{"compound": "amorphous InGaZnO4 with 6.9 OH per nm²", "system": "surface Zn atom (bonded to 4 O, and to F of the adsorbate; 1.3 Å below the adsorbate-free surface's top heavy atom) beside reacted F2 (split into F (on Ga and Zn) and F (on Ga)), coverage 0.86 per nm²", "method": "r²SCAN ΔSCF on r²SCAN+rVV10 geometries", "remark": "its lab check passed, but had no case like this; one small patch, and a learned potential made the glass; the surface is metastable, as it has a lower form; other products may be lower", "Zn 2p3/2 BE shift from the substrate signal [eV]": 0.34, "Zn 2p3/2 XPS shift due to initial-state effects, measured from the substrate's own peak [eV]": -0.23, "Zn 2p3/2 final-state shift vs. the substrate line [eV]": 0.57}